{"compound": "amorphous SiO₂ surface with an OH density of 4.1 nm⁻²", "system": "reaction O-H* + Hf(NO3)4 → O-Hf(NO3)3* + HNO3, 1.45 nm² cell", "method": "HSE06-D3(BJ)//r2SCAN+rVV10", "remark": "r2SCAN+rVV10 missed its lab check on barriers; one patch of a glass that a learned potential made; the slab has a lower form", "energy barrier with respect to the adsorbed state [eV]": 1.09, "apparent barrier (transition state vs. separated reactants) [eV]": -0.35}